HfCuGe (P-6m2, hexagonal), using the HfCuSn cell parameters; r2SCAN; resistivity times mean free path, ρλ (along c) 27.01 10⁻¹⁶ Ω m²
YAu2Ga3 (P6/mmm), on the lattice of YRh2Ga3; r2SCAN (remark: doubtful); resistivity times mean free path, ρλ (along c) 16.54 10⁻¹⁶ Ω m²
Sc$_{2}$RuZn$_{2}$ (I4/mmm, tetragonal); PBEsol; resistivity times mean free path, ρλ (along c) 10.88 10⁻¹⁶ Ω m²; Poisson's ratio (Hill average) 0.271; longitudinal speed of sound in a polycrystal 5.296 km/s; transverse speed of sound in a polycrystal 2.967 km/s; elastic Debye temperature 386.0 K
LaCuGa$_{2}$Al (I-4m2, tetragonal), using the LaAgGa$_{2}$Al cell parameters; PBEsol; resistivity times mean free path, ρλ (along c) 25.27 10⁻¹⁶ Ω m²
YRh$_{2}$NiB (P4/mmm, tetragonal); r2SCAN; resistivity times mean free path, ρλ (along c) 136.0 10⁻¹⁶ Ω m²
Pt$_{5}$In (P-62m, hexagonal); r2SCAN; resistivity times mean free path, ρλ (along c) 10.64 10⁻¹⁶ Ω m²
Ta$_{2}$ZnAl (I4/mmm, tetragonal); SOGGA; resistivity times mean free path, ρλ (along c) 14.03 10⁻¹⁶ Ω m²
InGe2Te3 (P-3m1), on the lattice of InSn2Te3; PBEsol; resistivity times mean free path, ρλ (along c) 18.87 10⁻¹⁶ Ω m²
RuLiZn2 (P4/mmm); r2SCAN; resistivity times mean free path, ρλ (along c) 15.69 10⁻¹⁶ Ω m²
HfTaSi$_{2}$ (P4/mmm, tetragonal), using the HfTaAl$_{2}$ cell parameters; PBEsol; resistivity times mean free path, ρλ (along c) 7.646 10⁻¹⁶ Ω m²
LaCuAl$_{3}$ (I4mm, tetragonal), using the LaAuAl$_{3}$ cell parameters; PBEsol; resistivity times mean free path, ρλ (along c) 25.05 10⁻¹⁶ Ω m²
BaPt3Cu2 (P6/mmm); r2SCAN; resistivity times mean free path, ρλ (along c) 26.48 10⁻¹⁶ Ω m²
Mo$_{4}$Ag (I4/m, tetragonal); r2SCAN; resistivity times mean free path, ρλ (along c) 8.046 10⁻¹⁶ Ω m²
In2AgSn2 (P-3m1); PBEsol; resistivity times mean free path, ρλ (along c) 9.508 10⁻¹⁶ Ω m²
TiWCu (P4/nmm); r2SCAN; resistivity times mean free path, ρλ (along c) 18.71 10⁻¹⁶ Ω m²
CeMg2Si2-type BaPd$_{2}$As$_{2}$; r2SCAN; resistivity times mean free path, ρλ (along c) 34.16 10⁻¹⁶ Ω m²